Computed values

When IInPbTe (C2/m) is calculated with rev-vdW-DF2, the net magnetic moment μ is 0.00 μ_B/atom.
We ran DFT-r2SCAN on TbRuAsO (P4/nmm) (remark: 4f moments left out) and found that its net magnetic moment μ is 0.00 μ_B/atom.
When Ge7NbSc13Se7 (R3) is calculated with DFT-HSE06, the net magnetic moment μ is 0.00 μ_B/atom.
When Cu2SiS3 (Cmc21) is calculated with r²SCAN+rVV10, the net magnetic moment μ is 0.00 μ_B/atom.
When BaPdS2 (I41/amd) is calculated with r²SCAN+rVV10, the net magnetic moment μ is 0.00 μ_B/atom.
We ran DFT-r2SCAN on Li2NiSb2Zn (F-43m) and found that its net magnetic moment μ is 0.00 μ_B/atom.
When ordered Mg1.5Zn0.5SbN3 (P2_1) is calculated with r²SCAN+rVV10, the net magnetic moment μ is 0.00 μ_B/atom.
We ran r²SCANh on N31PSr24W8 (Cm) and found that its net magnetic moment μ is 0.00 μ_B/atom.
We ran DFT-HSE06 on Ag2CuPS4 (P-421m) and found that its net magnetic moment μ is 0.00 μ_B/atom.
We ran DFT-r2SCAN on GeIrRu2SiTaTi (Cc) and found that its net magnetic moment μ is 0.00 μ_B/atom.
We ran r²SCAN+rVV10 on O3PdSr2 (Immm) and found that its net magnetic moment μ is 0.00 μ_B/atom.
When B4Pd7 (P2_1/c) is calculated with DFT-r2SCAN, the net magnetic moment μ is 0.00 μ_B/atom.